{"compound": "Ru4AlGe3", "space_group": "Pmmm", "method": "r2SCAN", "V/N [Å^3/atom]": 13.5}
{"compound": "NiPtP₆", "space_group": "C2/m", "method": "r2SCAN", "mass per unit volume [g/cc]": 5.73, "energy relative to competing phases [meV per atom]": 69, "E_coh [eV per atom]": 4.23, "D(EF) [per eV per atom]": 0.32}
{"compound": "LiFe2Al", "space_group": "I4/mmm", "method": "r2SCAN", "remark": "the magnetic order is undecided", "largest atomic magnetic moment [Bohr magnetons]": 2.67, "volume magnetization μ0M [T]": 0.00, "magnitude of the spin polarization at the Fermi level [%]": 0.00, "lowest energy among non-FM spin configurations, referenced to FM [meV per magnetic atom]": -4}
{"compound": "La₂₂YThOTe₄₆", "space_group": "P1", "system": "(001) surface", "method": "r2SCAN", "r²SCAN adsorption energy E_ads of molecularly adsorbed NH₃ [eV]": -1.16}
{"compound": "thallium niobate", "space_group": "Fd-3m", "method": "PBEsol", "V/N [Å^3/atom]": 15.0}
{"compound": "LiMgNiScO₄", "space_group": "P4/mmm", "method": "r²SCAN+U", "shear elastic modulus [GPa]": 122, "Young's modulus [GPa]": 299}
{"compound": "ScZr₂As", "space_group": "P4₂/n", "method": "a learned potential, on slabs that it relaxed and DFT didn't", "area-weighted surface energy of the Wulff shape (MLIP-relaxed slabs, no DFT relaxation) [J/m^2]": 1.80, "fractional contribution of the dominant facet family to the Wulff surface area, using MLFF-relaxed rather than DFT-relaxed slabs [%]": 21, "flatness of the Wulff polyhedron based on surface slabs relaxed only with a machine-learned force field": 1, "equilibrium crystal shape (ECS) elongation from MLFF-relaxed slabs without DFT relaxation": 1.06, "sphericity of the equilibrium crystal shape from slabs relaxed with a machine-learning potential rather than DFT": 0.98}
{"compound": "Li8HgSn11Br32", "space_group": "C2/m", "method": "HSEsol", "theoretical SOC-corrected band gap [eV]": 2.77, "mass per unit volume [g/cc]": 4.21, "energy relative to competing phases [meV per atom]": 48}
{"compound": "AgCd₂InSe₄", "space_group": "I-42m", "system": "(001) surface", "method": "r2SCAN", "E_surf [J/m^2]": 0.43}
{"compound": "RbGaF₃", "space_group": "P4/nmm", "method": "DD-r²SCANH with spin-orbit coupling", "difference between the lowest direct and fundamental band gaps (E_dir − Eg) in DD-r2SCANH [eV]": 0.35}
{"compound": "Ni₉Ir₂Zn", "space_group": "P-3m1", "system": "(10-10) surface", "method": "r2SCAN", "work function [eV]": 4.71}
{"compound": "Hf₂SbAs", "space_group": "P-6m2", "method": "r2SCAN", "theoretical band gap [eV]": 0.00}